Simulation summary

crystal; system; theory; remark; (+1/0) charge transition level above the VBM of In₀.₅Ga₀.₅As [eV]; (+1/-1) charge transition level above the VBM of In₀.₅Ga₀.₅As [eV]
interface-adjacent H interstitial in the Al₂O₃/In₀.₅Ga₀.₅As(110) heterostructure; 8.0 Å into the In0.5Ga0.5As from interface 2, the lower (110) face of In0.5Ga0.5As against Al2O3, bonded to 1 As at charge +1, bonded to 1 Ga at charge -1; HISS; "one site in one model; one charge is only metastable; its depth differs with its charge; the same calculation in HSE06 missed its lab check"; 1.35; 0.85